Simulation summary

ordered Ge$_{0.25}$Si$_{0.75}$ (R3m)
functional: PBEsol on HSE06 bands with spin–orbit coupling
spherically averaged electron mobility μ$_{n}$ (300 K): 1166 cm²/Vs
ab-plane electron mobility μ$_{e}$ at T = 300 K: 1166 cm²/Vs
electron mobility parallel to c at 300 K: 1166 cm²/Vs
average electron mobility μ$_{e}$ parallel to the strain plane at 300 K: 1166 cm²/Vs
electron mobility μ$_{⊥}$ (perpendicular to the strained plane, T = 300 K): 1166 cm²/Vs
directionally averaged hole mobility at 300 K: 1038 cm²/Vs

ordered AlP$_{0.5}$Sb$_{0.5}$ (P$\bar{4}$m2), (110) in-plane biaxial strain of +1%
functional: PBEsol on HSE06 bands with spin–orbit coupling
spherically averaged electron mobility μ$_{n}$ (300 K): 713.5 cm²/Vs
average electron mobility μ$_{e}$ parallel to the strain plane at 300 K: 773.6 cm²/Vs
electron mobility μ$_{⊥}$ (perpendicular to the strained plane, T = 300 K): 593.3 cm²/Vs
directionally averaged hole mobility at 300 K: 717.3 cm²/Vs
hole mobility perpendicular to the strained plane at 300 K: 897.0 cm²/Vs

ordered Mg$_{0.5}$Zn$_{0.5}$Se (P$\bar{4}$m2), (001) in-plane biaxial strain of +1.5%
functional: PBEsol on HSE06 bands with spin–orbit coupling
spherically averaged electron mobility μ$_{n}$ (300 K): 422.9 cm²/Vs
average electron mobility μ$_{e}$ parallel to the strain plane at 300 K: 425.1 cm²/Vs
electron mobility μ$_{⊥}$ (perpendicular to the strained plane, T = 300 K): 418.3 cm²/Vs
directionally averaged hole mobility at 300 K: 34.96 cm²/Vs
average μ$_{h}$ in the strain plane at 300 K: 30.38 cm²/Vs
hole mobility perpendicular to the strained plane at 300 K: 44.12 cm²/Vs

AlB$_{2}$N$_{3}$ (Imm2)
functional: PBEsol on HSE06 bands with spin–orbit coupling
spherically averaged electron mobility μ$_{n}$ (300 K): 712.0 cm²/Vs
average electron mobility μ$_{e}$ parallel to the strain plane at 300 K: 734.9 cm²/Vs
electron mobility μ$_{⊥}$ (perpendicular to the strained plane, T = 300 K): 666.3 cm²/Vs
directionally averaged hole mobility at 300 K: 170.3 cm²/Vs
average μ$_{h}$ in the strain plane at 300 K: 243.4 cm²/Vs
hole mobility perpendicular to the strained plane at 300 K: 24.09 cm²/Vs

ordered Sc$_{0.75}$Al$_{0.25}$N (R$\bar{3}$m), (0001) in-plane biaxial strain of +1%
functional: PBEsol on HSE06 bands with spin–orbit coupling
spherically averaged electron mobility μ$_{n}$ (300 K): 654.3 cm²/Vs
average electron mobility μ$_{e}$ parallel to the strain plane at 300 K: 672.4 cm²/Vs
electron mobility μ$_{⊥}$ (perpendicular to the strained plane, T = 300 K): 618.2 cm²/Vs
directionally averaged hole mobility at 300 K: 416.2 cm²/Vs
average μ$_{h}$ in the strain plane at 300 K: 302.9 cm²/Vs
hole mobility perpendicular to the strained plane at 300 K: 642.8 cm²/Vs

InN
functional: PBEsol on HSE06 bands with spin–orbit coupling
spherically averaged electron mobility μ$_{n}$ (300 K): 6129 cm²/Vs
ab-plane electron mobility μ$_{e}$ at T = 300 K: 6300 cm²/Vs
electron mobility parallel to c at 300 K: 5786 cm²/Vs
average electron mobility μ$_{e}$ parallel to the strain plane at 300 K: 6043 cm²/Vs
electron mobility μ$_{⊥}$ (perpendicular to the strained plane, T = 300 K): 6300 cm²/Vs
directionally averaged hole mobility at 300 K: 54.79 cm²/Vs
measured: electron mobility 3300 cm²/(V s), electron mobility 3200 cm²/(V s) (wurtzite), electron mobility 3100 cm²/(V s) (300 K), hole mobility 30 cm²/(V s) (wurtzite, 300 K)

NaKTe (F$\bar{4}$3m)
functional: PBEsol on HSE06 bands with spin–orbit coupling
spherically averaged electron mobility μ$_{n}$ (300 K): 65.04 cm²/Vs

Sr$_{2}$MgS$_{3}$ (P$\bar{3}$m1)
functional: PBEsol on HSE06 bands with spin–orbit coupling
spherically averaged electron mobility μ$_{n}$ (300 K): 53.04 cm²/Vs
ab-plane electron mobility μ$_{e}$ at T = 300 K: 54.58 cm²/Vs
electron mobility parallel to c at 300 K: 49.95 cm²/Vs

BeTe (F$\bar{4}$3m), (110) in-plane biaxial strain of +1.2%
functional: PBEsol on HSE06 bands with spin–orbit coupling
spherically averaged electron mobility μ$_{n}$ (300 K): 338.1 cm²/Vs
average electron mobility μ$_{e}$ parallel to the strain plane at 300 K: 364.6 cm²/Vs
electron mobility μ$_{⊥}$ (perpendicular to the strained plane, T = 300 K): 285.1 cm²/Vs
directionally averaged hole mobility at 300 K: 596.8 cm²/Vs
average μ$_{h}$ in the strain plane at 300 K: 424.4 cm²/Vs
hole mobility perpendicular to the strained plane at 300 K: 941.6 cm²/Vs
measured: unstrained BeTe (zincblende, F-43m): hole mobility 20 cm²/(V s) (298 K)

NbIrPb (F$\bar{4}$3m)
functional: PBEsol on HSE06 bands with spin–orbit coupling
spherically averaged electron mobility μ$_{n}$ (300 K): 403.9 cm²/Vs
directionally averaged hole mobility at 300 K: 95.80 cm²/Vs

NaTlS (P3m1)
functional: PBEsol on HSE06 bands with spin–orbit coupling
spherically averaged electron mobility μ$_{n}$ (300 K): 48.44 cm²/Vs
ab-plane electron mobility μ$_{e}$ at T = 300 K: 47.76 cm²/Vs
electron mobility parallel to c at 300 K: 49.80 cm²/Vs
directionally averaged hole mobility at 300 K: 10.01 cm²/Vs
μ$_{h}$ (⊥ c, 300 K): 4.225 cm²/Vs
hole mobility parallel to c at T = 300 K: 21.57 cm²/Vs

ordered In$_{0.25}$Al$_{0.75}$N (Pm), (010) in-plane biaxial strain of -2%
functional: PBEsol on HSE06 bands with spin–orbit coupling
spherically averaged electron mobility μ$_{n}$ (300 K): 571.8 cm²/Vs
average electron mobility μ$_{e}$ parallel to the strain plane at 300 K: 527.1 cm²/Vs
electron mobility μ$_{⊥}$ (perpendicular to the strained plane, T = 300 K): 661.2 cm²/Vs
directionally averaged hole mobility at 300 K: 34.67 cm²/Vs
average μ$_{h}$ in the strain plane at 300 K: 16.29 cm²/Vs
hole mobility perpendicular to the strained plane at 300 K: 71.45 cm²/Vs

ZnO (I4cm), (110) in-plane biaxial strain of -3%
functional: PBEsol on HSE06 bands with spin–orbit coupling
spherically averaged electron mobility μ$_{n}$ (300 K): 173.9 cm²/Vs
average electron mobility μ$_{e}$ parallel to the strain plane at 300 K: 160.9 cm²/Vs
electron mobility μ$_{⊥}$ (perpendicular to the strained plane, T = 300 K): 199.9 cm²/Vs
measured: unstrained ZnO (adamantine, P63mc): electron mobility 200 cm²/(V s) (300 K, Hall mobility)

ordered Ge$_{0.125}$Si$_{0.875}$ (I$\bar{4}$2m), (001) in-plane biaxial strain of +1%
functional: PBEsol on HSE06 bands with spin–orbit coupling
remark: doubtful
spherically averaged electron mobility μ$_{n}$ (300 K): 2035 cm²/Vs
average electron mobility μ$_{e}$ parallel to the strain plane at 300 K: 2824 cm²/Vs
electron mobility μ$_{⊥}$ (perpendicular to the strained plane, T = 300 K): 456.5 cm²/Vs
directionally averaged hole mobility at 300 K: 2445 cm²/Vs
average μ$_{h}$ in the strain plane at 300 K: 2324 cm²/Vs
hole mobility perpendicular to the strained plane at 300 K: 2687 cm²/Vs

YSc$_{2}$InN$_{4}$ (Pmm2), (010) in-plane biaxial strain of +2%
functional: PBEsol on HSE06 bands with spin–orbit coupling
spherically averaged electron mobility μ$_{n}$ (300 K): 269.6 cm²/Vs
average electron mobility μ$_{e}$ parallel to the strain plane at 300 K: 344.7 cm²/Vs
electron mobility μ$_{⊥}$ (perpendicular to the strained plane, T = 300 K): 119.5 cm²/Vs
directionally averaged hole mobility at 300 K: 90.14 cm²/Vs
average μ$_{h}$ in the strain plane at 300 K: 35.72 cm²/Vs
hole mobility perpendicular to the strained plane at 300 K: 199.0 cm²/Vs

wurtzite AlSb (P63mc)
functional: PBEsol on HSE06 bands with spin–orbit coupling
spherically averaged electron mobility μ$_{n}$ (300 K): 789.5 cm²/Vs
ab-plane electron mobility μ$_{e}$ at T = 300 K: 1056 cm²/Vs
electron mobility parallel to c at 300 K: 255.7 cm²/Vs
average electron mobility μ$_{e}$ parallel to the strain plane at 300 K: 1056 cm²/Vs
electron mobility μ$_{⊥}$ (perpendicular to the strained plane, T = 300 K): 255.7 cm²/Vs
directionally averaged hole mobility at 300 K: 814.7 cm²/Vs
measured: AlSb (F-43m): electron mobility 200 cm²/(V s) (298 K); AlSb (cubic, F-43m): hole mobility 420 cm²/(V s) (300 K); AlSb (phase not stated): electron mobility 200 cm²/(V s) (298 K, highest value measured)

CaBe2P2 (P-3m1)
functional: PBEsol on HSE06 bands with spin–orbit coupling
spherically averaged electron mobility μ$_{n}$ (300 K): 90.13 cm²/Vs
ab-plane electron mobility μ$_{e}$ at T = 300 K: 130.0 cm²/Vs
electron mobility parallel to c at 300 K: 10.47 cm²/Vs
directionally averaged hole mobility at 300 K: 235.8 cm²/Vs
μ$_{h}$ (⊥ c, 300 K): 277.3 cm²/Vs
hole mobility parallel to c at T = 300 K: 153.0 cm²/Vs

rock-salt MgSe, -2% axial strain in the [111] direction
functional: PBEsol on HSE06 bands with spin–orbit coupling
spherically averaged electron mobility μ$_{n}$ (300 K): 146.1 cm²/Vs
electron mobility along the stress direction at 300 K: 140.3 cm²/Vs
mean electron mobility transverse to the applied stress at 300 K: 148.9 cm²/Vs
directionally averaged hole mobility at 300 K: 41.22 cm²/Vs
longitudinal hole mobility μ$_{h}$ (along the stress, T = 300 K): 82.71 cm²/Vs
mean hole mobility transverse to the applied stress at 300 K: 20.48 cm²/Vs

ordered Mg$_{0.5}$Zn$_{0.5}$O (Cmmm), (001) in-plane biaxial strain of +0.5%
functional: PBEsol on HSE06 bands with spin–orbit coupling
spherically averaged electron mobility μ$_{n}$ (300 K): 268.6 cm²/Vs
average electron mobility μ$_{e}$ parallel to the strain plane at 300 K: 260.5 cm²/Vs
electron mobility μ$_{⊥}$ (perpendicular to the strained plane, T = 300 K): 284.7 cm²/Vs

ordered In$_{0.5}$Al$_{0.5}$N (R$\bar{3}$m), at a pressure of 7.5 GPa
functional: PBEsol on HSE06 bands with spin–orbit coupling
spherically averaged electron mobility μ$_{n}$ (300 K): 739.7 cm²/Vs
ab-plane electron mobility μ$_{e}$ at T = 300 K: 698.0 cm²/Vs
electron mobility parallel to c at 300 K: 823.2 cm²/Vs
directionally averaged hole mobility at 300 K: 83.78 cm²/Vs
μ$_{h}$ (⊥ c, 300 K): 59.29 cm²/Vs
hole mobility parallel to c at T = 300 K: 132.8 cm²/Vs

MgScNO (P4/mmm), at a pressure of 6 GPa
functional: PBEsol on HSE06 bands with spin–orbit coupling
remark: doubtful: the result may have an error that comes from the set-up or the analysis
spherically averaged electron mobility μ$_{n}$ (300 K): 669.3 cm²/Vs
ab-plane electron mobility μ$_{e}$ at T = 300 K: 973.7 cm²/Vs
electron mobility parallel to c at 300 K: 60.48 cm²/Vs

RbAlSbH (R3m)
functional: PBEsol on HSE06 bands with spin–orbit coupling
spherically averaged electron mobility μ$_{n}$ (300 K): 35.90 cm²/Vs
ab-plane electron mobility μ$_{e}$ at T = 300 K: 51.57 cm²/Vs
electron mobility parallel to c at 300 K: 4.541 cm²/Vs
directionally averaged hole mobility at 300 K: 86.99 cm²/Vs
μ$_{h}$ (⊥ c, 300 K): 130.4 cm²/Vs
hole mobility parallel to c at T = 300 K: 0.179 cm²/Vs

NaLi$_{2}$As (Fm$\bar{3}$m)
functional: PBEsol on HSE06 bands with spin–orbit coupling
spherically averaged electron mobility μ$_{n}$ (300 K): 137.8 cm²/Vs
directionally averaged hole mobility at 300 K: 59.79 cm²/Vs

ordered Sc$_{0.75}$Ga$_{0.25}$N (I4/mmm), at a pressure of 7.5 GPa
functional: PBEsol on HSE06 bands with spin–orbit coupling
spherically averaged electron mobility μ$_{n}$ (300 K): 383.4 cm²/Vs
ab-plane electron mobility μ$_{e}$ at T = 300 K: 516.3 cm²/Vs
electron mobility parallel to c at 300 K: 117.5 cm²/Vs
directionally averaged hole mobility at 300 K: 194.2 cm²/Vs
μ$_{h}$ (⊥ c, 300 K): 213.3 cm²/Vs
hole mobility parallel to c at T = 300 K: 156.0 cm²/Vs

Ge3P4 (P-43m)
functional: PBEsol on HSE06 bands with spin–orbit coupling
spherically averaged electron mobility μ$_{n}$ (300 K): 625.9 cm²/Vs
directionally averaged hole mobility at 300 K: 105.4 cm²/Vs

BN (F-43m), +0.8% biaxial strain in the (110) plane
functional: PBEsol on HSE06 bands with spin–orbit coupling
spherically averaged electron mobility μ$_{n}$ (300 K): 1101 cm²/Vs
average electron mobility μ$_{e}$ parallel to the strain plane at 300 K: 1145 cm²/Vs
electron mobility μ$_{⊥}$ (perpendicular to the strained plane, T = 300 K): 1014 cm²/Vs
directionally averaged hole mobility at 300 K: 372.8 cm²/Vs
average μ$_{h}$ in the strain plane at 300 K: 299.7 cm²/Vs
hole mobility perpendicular to the strained plane at 300 K: 518.9 cm²/Vs
measured: BN (cubic, F-43m): hole mobility 500 cm²/(V s) (5e+18 carriers per cm³, Hall mobility, p-type); unstrained BN (cubic, F-43m): electron mobility 200 cm²/(V s) (300 K)

B$_{2}$NP (I$\bar{4}$2d), (001) in-plane biaxial strain of -1.2%
functional: PBEsol on HSE06 bands with spin–orbit coupling
spherically averaged electron mobility μ$_{n}$ (300 K): 906.4 cm²/Vs
electron mobility μ$_{⊥}$ (perpendicular to the strained plane, T = 300 K): 1281 cm²/Vs
directionally averaged hole mobility at 300 K: 209.9 cm²/Vs
average μ$_{h}$ in the strain plane at 300 K: 181.4 cm²/Vs

ordered ZnS$_{0.5}$Se$_{0.5}$ (P$\bar{4}$m2)
functional: PBEsol on HSE06 bands with spin–orbit coupling
spherically averaged electron mobility μ$_{n}$ (300 K): 517.2 cm²/Vs
ab-plane electron mobility μ$_{e}$ at T = 300 K: 513.4 cm²/Vs
electron mobility parallel to c at 300 K: 524.6 cm²/Vs
directionally averaged hole mobility at 300 K: 62.46 cm²/Vs
μ$_{h}$ (⊥ c, 300 K): 68.75 cm²/Vs
hole mobility parallel to c at T = 300 K: 49.87 cm²/Vs

LiAuH$_{2}$ (R$\bar{3}$m), +3% axial strain in the [0001] direction
functional: PBEsol on HSE06 bands with spin–orbit coupling
spherically averaged electron mobility μ$_{n}$ (300 K): 1407 cm²/Vs
electron mobility along the stress direction at 300 K: 328.8 cm²/Vs
mean electron mobility transverse to the applied stress at 300 K: 1946 cm²/Vs

NaIrSe$_{2}$ (R$\bar{3}$m)
functional: PBEsol on HSE06 bands with spin–orbit coupling
spherically averaged electron mobility μ$_{n}$ (300 K): 198.6 cm²/Vs
ab-plane electron mobility μ$_{e}$ at T = 300 K: 231.8 cm²/Vs
electron mobility parallel to c at 300 K: 132.0 cm²/Vs
directionally averaged hole mobility at 300 K: 15.02 cm²/Vs
μ$_{h}$ (⊥ c, 300 K): 19.17 cm²/Vs
hole mobility parallel to c at T = 300 K: 6.716 cm²/Vs

MgCdSTe (R3m), +1% biaxial strain in the (0001) plane
functional: PBEsol on HSE06 bands with spin–orbit coupling
spherically averaged electron mobility μ$_{n}$ (300 K): 339.8 cm²/Vs
average electron mobility μ$_{e}$ parallel to the strain plane at 300 K: 327.8 cm²/Vs
electron mobility μ$_{⊥}$ (perpendicular to the strained plane, T = 300 K): 363.9 cm²/Vs
directionally averaged hole mobility at 300 K: 85.97 cm²/Vs
average μ$_{h}$ in the strain plane at 300 K: 125.2 cm²/Vs
hole mobility perpendicular to the strained plane at 300 K: 7.563 cm²/Vs

CdInPS (R3m)
functional: PBEsol on HSE06 bands with spin–orbit coupling
remark: doubtful
spherically averaged electron mobility μ$_{n}$ (300 K): 1209 cm²/Vs
ab-plane electron mobility μ$_{e}$ at T = 300 K: 1226 cm²/Vs
electron mobility parallel to c at 300 K: 1173 cm²/Vs
electron mobility along the stress direction at 300 K: 1173 cm²/Vs
mean electron mobility transverse to the applied stress at 300 K: 1226 cm²/Vs
directionally averaged hole mobility at 300 K: 99.50 cm²/Vs